Simulation summary

Task: estimate the GGA-PBEsol result for Ba2Ir3RhGa10 intermetallic (Cm) (remark: doubtful: the cell and its end members may not have kept one structure).
Answer: energy of mixing from BaIr2Ga5 and BaRh2Ga5 in the Immm structure -0.172 meV/atom